First-principles data

r²SCAN predicts that an In atom (bonded to 6 O; 3.49 Å from the defect) at an O vacancy holding two H (charge +2; as one H on metal and a hydroxyl; the missing O was bonded to 3 Zn; nearest metals Zn at 1.8 Å, Zn at 2.2 Å, Zn at 2.5 Å, Zn at 3.2 Å and In at 3.7 Å) in amorphous InGaZnO$_{4}$ cooled from the melt at 270 K/ps (remark: such values missed their lab check, which had only other elements; a learned potential made the glass) has a nuclear quadrupole interaction constant C_Q(¹¹⁵In) of 157 MHz and an asymmetry parameter η of the electric field gradient tensor of 0.72.